Computed values

Calculations on V$_{14}$N$_{15}$ (#187) with DFT-r2SCAN yield a bulk modulus of 336 GPa.